Computed values

- VTe$_{4}$ (space group P4/nbm): r2SCAN+D3(BJ) net magnetic moment 0.2 μB per atom
- Hf$_{5}$YN$_{6}$ (space group C2/m), neutral vacant N site (site 1 of 2), pure-element reservoirs, 36-atom supercell: DFT (PBEsol) (remark: doubtful) formation energy 3.5 eV
- Co$_{6}$Fe$_{5}$Mn (space group Immm), neutral Mn-on-Co antisite (next to 6 Fe and 2 Mn), pure-element reservoirs, 24-atom supercell: HSE06 hybrid DFT (remark: doubtful: it includes the strain energy of another functional's geometry) formation energy 2.1 eV
- Ga$_{5}$Co$_{6}$Ge (space group Cmmm): r2SCAN meta-GGA (remark: doubtful) shear modulus (Hill average) 83.09 GPa, Young's modulus (Hill average) 217.2 GPa, Poisson's ratio (Hill average) 0.307, longitudinal speed of sound in a polycrystal 5.693 km/s, transverse speed of sound in a polycrystal 3.004 km/s, elastic Debye temperature 441.1 K